First-principles data

* Ag₆GeO₈S [I4₁/amd, tetragonal], p-type transport: HSE06 with spin–orbit coupling thermopower at 600 K for a doping level of 1e+18 cm⁻³ 612 μV K⁻¹, thermopower at 600 K for a doping level of 1e+19 cm⁻³ 418 μV K⁻¹, thermopower at 600 K for a doping level of 1e+20 cm⁻³ 224 μV K⁻¹, thermopower at 600 K for a doping level of 1e+21 cm⁻³ 60 μV K⁻¹
* Ga₂Se₂S [Cc, monoclinic]: DFT-r2SCAN ⟨ħω_LO⟩ 28 meV